Ca4 Ni1 Se6 (R-3c, #167) by r2SCAN (remark: doubtful) -> VRH Poisson's ratio 0.299, transverse elastic wave velocity in the polycrystal 1.898 km/s, Debye temperature (elastic) 218.0 K
Br6 Cs2 K1 Mo1 (Fm-3m, #225) by r2SCAN -> VRH Poisson's ratio 0.299, longitudinal sound speed in the polycrystalline material 2.678 km/s, transverse elastic wave velocity in the polycrystal 1.435 km/s, Debye temperature (elastic) 143.0 K
Os2 Sc1 (Fd-3m, #227), same cell size and shape as NpOs₂ by LDA -> VRH Poisson's ratio 0.410
Mo2 Ta1 (Fd-3m, #227), same cell size and shape as TaCr₂ by HSE06 -> VRH Poisson's ratio 0.437, longitudinal sound speed in the polycrystalline material 6.521 km/s, transverse elastic wave velocity in the polycrystal 2.181 km/s, Debye temperature (elastic) 310.5 K
Ag1 Ba1 Pt4 (F-43m, #216) by PBEsol -> VRH Poisson's ratio 0.355, longitudinal sound speed in the polycrystalline material 3.773 km/s, transverse elastic wave velocity in the polycrystal 1.788 km/s, Debye temperature (elastic) 225.4 K
TaRuFeIn (F-43m) by HISS -> VRH Poisson's ratio 0.244, longitudinal sound speed in the polycrystalline material 5.866 km/s, transverse elastic wave velocity in the polycrystal 3.413 km/s, Debye temperature (elastic) 458.7 K
Sn1 V1 (P2₁3, #198), same cell size and shape as VGe by HSE06 -> VRH Poisson's ratio 0.444, longitudinal sound speed in the polycrystalline material 6.229 km/s, transverse elastic wave velocity in the polycrystal 1.974 km/s, Debye temperature (elastic) 277.8 K
A15 V₃Pd by r2SCAN -> VRH Poisson's ratio 0.317, longitudinal sound speed in the polycrystalline material 6.495 km/s, transverse elastic wave velocity in the polycrystal 3.363 km/s, Debye temperature (elastic) 468.3 K
Pb1 W3 (Pm-3n, #223), same cell size and shape as W₃Ge by PBEsol -> VRH Poisson's ratio 0.341, longitudinal sound speed in the polycrystalline material 5.361 km/s, transverse elastic wave velocity in the polycrystal 2.635 km/s, Debye temperature (elastic) 356.1 K
L12 Cu3Ag (Pm-3m) by LDA -> VRH Poisson's ratio 0.361, longitudinal sound speed in the polycrystalline material 4.881 km/s, transverse elastic wave velocity in the polycrystal 2.274 km/s, Debye temperature (elastic) 331.2 K
Rh7Au (Fm-3m) by HSE06 -> VRH Poisson's ratio 0.301, longitudinal sound speed in the polycrystalline material 5.616 km/s, transverse elastic wave velocity in the polycrystal 2.997 km/s, Debye temperature (elastic) 413.8 K
MgZr3C (Pm-3m) by PBEsol -> VRH Poisson's ratio 0.222, longitudinal sound speed in the polycrystalline material 6.675 km/s, transverse elastic wave velocity in the polycrystal 3.992 km/s, Debye temperature (elastic) 493.5 K
ScHfIrCo (F-43m) by PBEsol -> VRH Poisson's ratio 0.329, longitudinal sound speed in the polycrystalline material 4.619 km/s, transverse elastic wave velocity in the polycrystal 2.332 km/s, Debye temperature (elastic) 309.6 K
cubic KTaO₃, initial symmetry P4mm by SevenNet-0+D3(BJ) (machine-learned potential) -> VRH Poisson's ratio 0.247, longitudinal sound speed in the polycrystalline material 7.075 km/s, transverse elastic wave velocity in the polycrystal 4.102 km/s, Debye temperature (elastic) 578.1 K [measured: Poisson's ratio 0.27, Debye temperature 311 K (single crystal)]
S1 Tl2 (P-3m1, #164), same cell size and shape as Tl₂Se by PET-OMAD-S (machine-learned potential) -> VRH Poisson's ratio 0.247, longitudinal sound speed in the polycrystalline material 1.787 km/s, transverse elastic wave velocity in the polycrystal 1.036 km/s, Debye temperature (elastic) 108.9 K
H3 Hg1 K1 (Pm-3m, #221) by PBEsol -> VRH Poisson's ratio 0.305, longitudinal sound speed in the polycrystalline material 3.535 km/s, transverse elastic wave velocity in the polycrystal 1.874 km/s, Debye temperature (elastic) 263.8 K
Ir7 Si6 Y4 (Im-3m, #229) by PBEsol -> VRH Poisson's ratio 0.247, longitudinal sound speed in the polycrystalline material 5.396 km/s, transverse elastic wave velocity in the polycrystal 3.129 km/s, Debye temperature (elastic) 408.4 K
Pd1 Zr3 (Pm-3n, #223) by HISS -> VRH Poisson's ratio 0.404, longitudinal sound speed in the polycrystalline material 4.535 km/s, transverse elastic wave velocity in the polycrystal 1.823 km/s, Debye temperature (elastic) 224.6 K
Br2 Pd1 (Pa-3, #205) by LDA -> VRH Poisson's ratio 0.403, longitudinal sound speed in the polycrystalline material 4.008 km/s, transverse elastic wave velocity in the polycrystal 1.616 km/s, Debye temperature (elastic) 197.2 K
Cl6 Cs1 V1 (F-43m, #216) by r2SCAN -> VRH Poisson's ratio 0.342, longitudinal sound speed in the polycrystalline material 1.978 km/s, transverse elastic wave velocity in the polycrystal 0.970 km/s, Debye temperature (elastic) 101.2 K
Fe3 S4 Zn1 (P-43m, #215) by WC (remark: not the ground state; doubtful) -> VRH Poisson's ratio 0.373, longitudinal sound speed in the polycrystalline material 4.826 km/s, transverse elastic wave velocity in the polycrystal 2.170 km/s, Debye temperature (elastic) 295.7 K
YCuF6 (R-3) by PBEsol (remark: doubtful: two programs disagree under PBEsol) -> VRH Poisson's ratio 0.062
cubic Laves phase NbCo₂ by HSE06 -> VRH Poisson's ratio 0.295, longitudinal sound speed in the polycrystalline material 6.602 km/s, transverse elastic wave velocity in the polycrystal 3.558 km/s, Debye temperature (elastic) 512.8 K [measured: Debye temperature 495 K (MgCu2 type, calorimetric, extrapolated to 0 K)]
Cd1 Hg3 S4 (P-43m, #215) by r2SCAN -> VRH Poisson's ratio 0.382, longitudinal sound speed in the polycrystalline material 3.425 km/s, transverse elastic wave velocity in the polycrystal 1.498 km/s, Debye temperature (elastic) 170.2 K
Cu1 Ni3 O1 (Pm-3m, #221) by r2SCAN -> VRH Poisson's ratio 0.389, longitudinal sound speed in the polycrystalline material 5.645 km/s, transverse elastic wave velocity in the polycrystal 2.408 km/s, Debye temperature (elastic) 370.3 K
Ta4CoRh (F-43m) by HSE06 (remark: not the ground state; doubtful) -> VRH Poisson's ratio 0.322, longitudinal sound speed in the polycrystalline material 4.379 km/s, transverse elastic wave velocity in the polycrystal 2.244 km/s, Debye temperature (elastic) 291.2 K
Mn2NiPd (P4/nmm) by PBEsol (remark: not the ground state) -> VRH Poisson's ratio 0.314, longitudinal sound speed in the polycrystalline material 5.536 km/s, transverse elastic wave velocity in the polycrystal 2.881 km/s, Debye temperature (elastic) 413.1 K
V7Cu (Im-3m) by BEEF-vdW -> VRH Poisson's ratio 0.371, longitudinal sound speed in the polycrystalline material 6.120 km/s, transverse elastic wave velocity in the polycrystal 2.771 km/s, Debye temperature (elastic) 393.0 K
Cu4 Mg1 Zr1 (F-43m, #216) by PBEsol -> VRH Poisson's ratio 0.294, longitudinal sound speed in the polycrystalline material 5.434 km/s, transverse elastic wave velocity in the polycrystal 2.934 km/s, Debye temperature (elastic) 403.7 K
TiBi (P213), on the lattice of ZrBi by HSE12 -> VRH Poisson's ratio 0.408, longitudinal sound speed in the polycrystalline material 2.662 km/s, transverse elastic wave velocity in the polycrystal 1.051 km/s, Debye temperature (elastic) 122.8 K
rock-salt YAs (Fm-3m) by PBEsol -> VRH Poisson's ratio 0.232, longitudinal sound speed in the polycrystalline material 5.200 km/s, transverse elastic wave velocity in the polycrystal 3.072 km/s, Debye temperature (elastic) 352.4 K
Al1 Rh7 (Fm-3m, #225) by BEEF-vdW -> VRH Poisson's ratio 0.261, longitudinal sound speed in the polycrystalline material 6.011 km/s, transverse elastic wave velocity in the polycrystal 3.420 km/s, Debye temperature (elastic) 467.6 K